First-principles data

[DFT-LDA] La3Ir2 [R-3]: repulsion by spin fluctuations μₛ = 0.28
[DFT-LDA] Zr4Pd2O [Fd-3m]: repulsion by spin fluctuations μₛ = 0.84